Hf0.75Si0.25O0.8N0.8 glass / r²SCAN+rVV10 (remark: a learned potential made the glass) / specific heat capacity in the harmonic approximation at 500 K: 0.339 J g⁻¹ K⁻¹ / specific heat capacity in the harmonic approximation at 600 K: 0.353 J g⁻¹ K⁻¹
glassy Fe52Ni24B12Co12 / r2SCAN (remark: a learned potential made the glass; some cells are partly ordered) / specific heat capacity in the harmonic approximation at 100 K: 0.236 J g⁻¹ K⁻¹ / specific heat capacity in the harmonic approximation at 150 K: 0.328 J g⁻¹ K⁻¹ / specific heat capacity in the harmonic approximation at 200 K: 0.379 J g⁻¹ K⁻¹ / specific heat capacity in the harmonic approximation at 250 K: 0.410 J g⁻¹ K⁻¹ / specific heat capacity in the harmonic approximation at 300 K: 0.429 J g⁻¹ K⁻¹ / specific heat capacity in the harmonic approximation at 400 K: 0.451 J g⁻¹ K⁻¹
amorphous Zr94Hf6 oxide / r²SCAN+rVV10 (remark: a learned potential made the glass) / specific heat capacity in the harmonic approximation at 100 K: 0.168 J g⁻¹ K⁻¹ / specific heat capacity in the harmonic approximation at 150 K: 0.267 J g⁻¹ K⁻¹ / specific heat capacity in the harmonic approximation at 200 K: 0.345 J g⁻¹ K⁻¹ / specific heat capacity in the harmonic approximation at 250 K: 0.401 J g⁻¹ K⁻¹ / specific heat capacity in the harmonic approximation at 300 K: 0.442 J g⁻¹ K⁻¹ / specific heat capacity in the harmonic approximation at 400 K: 0.493 J g⁻¹ K⁻¹
Al0.59Hf0.26Si0.15O0.999N0.47 glass / r²SCAN+rVV10 (remark: a learned potential made the glass) / specific heat capacity in the harmonic approximation at 500 K: 0.580 J g⁻¹ K⁻¹ / specific heat capacity in the harmonic approximation at 600 K: 0.609 J g⁻¹ K⁻¹
90.5Ta2O5–9.5GeO2 glass (mol%) / r²SCAN+rVV10 (remark: a learned potential made the glass) / specific heat capacity in the harmonic approximation at 100 K: 0.130 J g⁻¹ K⁻¹ / specific heat capacity in the harmonic approximation at 150 K: 0.190 J g⁻¹ K⁻¹ / specific heat capacity in the harmonic approximation at 200 K: 0.235 J g⁻¹ K⁻¹ / specific heat capacity in the harmonic approximation at 250 K: 0.270 J g⁻¹ K⁻¹ / specific heat capacity in the harmonic approximation at 300 K: 0.296 J g⁻¹ K⁻¹ / specific heat capacity in the harmonic approximation at 400 K: 0.332 J g⁻¹ K⁻¹
glassy Co78Hf14Nb8 / r2SCAN (remark: a learned potential made the glass) / specific heat capacity in the harmonic approximation at 500 K: 0.311 J g⁻¹ K⁻¹ / specific heat capacity in the harmonic approximation at 600 K: 0.313 J g⁻¹ K⁻¹
amorphous La31Zr31Y20Ta18 oxide / r²SCAN+rVV10 (remark: a learned potential made the glass) / specific heat capacity in the harmonic approximation at 500 K: 0.426 J g⁻¹ K⁻¹ / specific heat capacity in the harmonic approximation at 600 K: 0.438 J g⁻¹ K⁻¹
68.2ZrO2–17.6Ta2O5–14.1SiO2 glass (mol%) / r²SCAN+rVV10 (remark: a learned potential made the glass) / specific heat capacity in the harmonic approximation at 500 K: 0.472 J g⁻¹ K⁻¹ / specific heat capacity in the harmonic approximation at 600 K: 0.490 J g⁻¹ K⁻¹